{"formula": "trigonal Sn₄CuAu₂Co", "sg": "P3m1, No. 156", "case": "neutral vacant Sn site (VSn) (next to 3 Au and 3 Cu), 32-atom supercell", "xc": "r2SCAN+SOC", "D(E) averaged from about 0.4 eV below to about 0.4 eV above EF [states/eV per atom]": 0.516}